First-principles data

DFT-r2SCAN predicts that rock-salt VC in Fm-3m has a highest zone-centre vibration of the computed cell of 649.5 cm⁻¹, a Poisson's ratio (Hill average) of 0.209, a longitudinal speed of sound in a polycrystal of 10.38 km/s, a transverse speed of sound in a polycrystal of 6.299 km/s and an elastic Debye temperature of 999.0 K. In the lab, it shows a Poisson's ratio of 0.22 (cubic).

DFT-HSE06 predicts that LaCu in R-3m (on the lattice of SrCu) has a density of states within about 0.2 eV of the Fermi level of 0.870 states/eV per atom.

DFT-PBEsol predicts that MgCuP in P4/nmm has a volume of 14.8 Å³ per atom.

r2SCAN+D3(BJ)-ATM predicts that tetragonal Sr2HfZrO6 in I4/m has a static dielectric constant of 36.8.

DFT-r2SCAN gives monoclinic Ti10CdIn in C2/m ([100] axis strained uniaxially by -1%) a longest distance from Cd to its first shell of neighbours of 2.976 Å and a mean transverse strain of 0.407 %.

DFT (LDA) gives rhombohedral Ta2V3Nb in R-3m a formation energy of -0.01 eV per atom.

rVV10 predicts that trigonal Ge2As2S5 in P-3m1 has a formation energy of -0.28 eV per atom.

DFT-PBEsol gives cubic CaNbOsGa in F-43m a shear modulus (Hill average) of 53.65 GPa, a Young's modulus (Hill average) of 144.3 GPa, an elastic constant C11 of 216.6 GPa, an elastic constant C12 of 124.3 GPa and an elastic constant C44 of 59.35 GPa.